DFT results

Compound; Symmetry; Theory; Remark; Formation energy per atom [eV atom⁻¹]
Hf5ZrN8; R-3m; GGA-PBEsol; -; -1.8
trigonal In6PAs3Sb2; P3m1, trigonal; GGA-PBEsol; doubtful: it includes the strain energy of another functional's geometry; 0.0